First-principles data

[HSE06 hybrid DFT] CrPd14Ga (space group P4/mmm), neutral Pd vacancy (site 2 of 5), 32-atom cell: DOS within ~0.4 eV of EF = 0.581 states/eV per atom, spin polarization P close to the Fermi level = 44.66 %, maximum site-projected spin moment = 3.681 μB
[DD-PBE0] monoclinic La₂YLuO₆ (space group P2₁/c), Mg-on-Lu substitution, sublattice concentration 1/4: total magnetization of the cell = 1 μB, maximum site-projected spin moment = 0.171 μB